DFT results

BeSiF$_{6}$ (Imm2) by r2SCAN meta-GGA -> ΔE$_{f}$ -3.34 eV atom⁻¹
ordered Rb$_{0.5}$K$_{0.5}$Br$_{3}$ (P2/m) by r2SCAN meta-GGA -> calculated Kane energy at the minimum direct band gap 0.01 eV